Within GGA-PBEsol, the band of the Hf-Cl stretch of Cl bonded to Hf (mixed with the motion of the slab's own bonds; the lower in wavenumber of 2 such; one mode per cell) at the reacting site after the step HfCl4 → HfCl3* + Cl* on bare p(2x2) Si(100) slab with buckled Si–Si dimers (A_cell = 1.2 nm²) (remark: the product may have lower forms) is found to have a mean bond length ⟨r⟩ of the stretching bonds of 2.373 angstrom. The band of the O-H stretch of OH bonded to Si (one mode per cell) at the reacting site after the step O-H* + O-SiMe2(NMe2)* → (O)2SiMe2* + HNMe2 (earlier: SiMe2(NMe2)2 binds at O-H and loses NMe2 as HNMe2) on amorphous SiO₂ surface model (OH coverage = 4.1 nm⁻²) (A_cell = 1.5 nm²) was studied in r2SCAN+rVV10 (remark: one small patch, and a learned potential made the glass; the product may have lower forms), where its mean bond length ⟨r⟩ of the stretching bonds equals 0.959 angstrom and its interatomic force constant along the bond axis, from the Cartesian Hessian equals 50.4 eV/Å². Within rev-vdW-DF2, the band of the antisymmetric N-H stretch of NH2 bonded to Si (2 modes per cell) at the reacting site after the step N-H* + Hf(NEtMe)4 → N-Hf(NEtMe)3* + HNEtMe on β-Si3N4(0001) with 6.0 NH2 and 6.0 NH per nm² (1.5 nm² cell) (remark: the product may have lower forms) is found to have a mean bond length ⟨r⟩ of the stretching bonds of 1.022 angstrom.